| Formula | System | Functional | Remark | C 1s binding energy (referenced to the vacuum level of the adsorbate-free surface, calibrated to one measured line) [eV] |
|---|---|---|---|---|
| a-SiO2 with OH coverage of 4.1 nm⁻² | C atom (in a molecule with no bond to the surface; bonded to 2 H and 2 C) of intact adsorbed Si(nPr)(OMe)3, surface coverage 0.69 nm⁻² | r²SCAN ΔSCF on r²SCAN+rVV10 geometries | its lab check passed, but had no case like this; one small patch, and a learned potential made the glass; the surface is metastable, as it has a lower form | 290.07 |